sodium ditungstate (Na2W2O7) in Cmce by r2SCAN meta-GGA → electrons per atom (filled shells, W 5d) 3.1, band centre from the valence band top (filled shells, W 5d) -3.48 eV, electrons per atom (filled shells, O 2p) 4.8, band centre from the valence band top (filled shells, O 2p) -1.87 eV
C12H9AgN4O3 in P-1 by r2SCAN+rVV10 → electrons per atom (filled shells, N 2p) 3.1, band centre from the valence band top (filled shells, N 2p) -6.09 eV, electrons per atom (filled shells, H 1s) 0.7, band centre from the valence band top (filled shells, H 1s) -6.73 eV
Ca2Zn4Ga3Si in P-4m2 by r2SCAN meta-GGA → electrons per atom (filled shells, Zn 3d) 9.9, band centre from the Fermi level (filled shells, Zn 3d) -7.58 eV, electrons per atom (filled shells, Ga 4s) 1.5, band centre from the Fermi level (filled shells, Ga 4s) -6.44 eV, electrons per atom (filled shells, Ga 4p) 3.2, band centre from the Fermi level (filled shells, Ga 4p) -2.63 eV
Mg3IrPd2In3 in P-62m by r2SCAN meta-GGA → electrons per atom (filled shells, Ir 5d) 8.3, band centre from the Fermi level (filled shells, Ir 5d) -2.57 eV, electrons per atom (filled shells, Pd 4d) 9.5, band centre from the Fermi level (filled shells, Pd 4d) -3.02 eV, electrons per atom (filled shells, In 5s) 1.3, band centre from the Fermi level (filled shells, In 5s) -5.97 eV